Computed values

a-SiO₂ slab with 4.1 surface OH per nm², reaction O-H* + Si(nBu)(OH)3 → O-Si(nBu)(OH)2* + H2O (Si(nBu)(OH)3 = butyltrihydroxysilane), slab cell with a surface area of 1.45 nm² by HSE06-D3(BJ)//r2SCAN+rVV10 (remark: r2SCAN+rVV10 missed its lab check on barriers; one patch of a glass that a learned potential made; the slab has a lower form) → activation energy from the adsorbed state 1.32 eV, apparent barrier (transition state vs. separated reactants) -0.15 eV